A Ga atom (bonded to 4 O; 2.79 Å from the defect) at an O vacancy holding two H (charge +2; as one H on metal and a hydroxyl; the missing O was bonded to 3 In and 1 Zn; nearest metals In at 2.1 Å, In at 2.3 Å, Zn at 2.3 Å, In at 2.6 Å and Ga at 3.3 Å) in amorphous In-Ga-Zn oxide (In:Ga:Zn = 4:1:1) was studied in DFT-r2SCAN (remark: not checked against measurements; a learned potential made the glass; without the cell's charged background, about 0.2 eV higher per unit of positive charge; with the core hole its sign may differ), where its initial-state Ga 1s core-level shift (CLS) from the mean Ga binding energy in the defect-free film equals 0.06 eV and its ΔEB(Ga 1s, initial state) with respect to the same site in the defect-free cell equals 0.15 eV. Within ωB97M-V//ωB97X-D3(BJ), the gas-phase reaction SiHCl(OCH3)2 + CH3OH → SiH(OCH3)3 + HCl is found to have an Eckart tunnelling correction κ for the highest-energy TS at 100 °C of 1, an Eckart tunnelling correction κ for the highest-energy TS at 200 °C of 1, an Eckart tunnelling correction κ for the highest-energy TS at 300 °C of 1 and an Eckart tunnelling correction κ for the highest-energy TS at 400 °C of 1.